Simulation summary

Calculations on the (001) facet of CrB-type strontium monogermanide (14.5 Å thin film) with HSE06 (remark: doubtful: it includes the strain energy of another functional's geometry) yield a surface energy of 0.57 J/m2.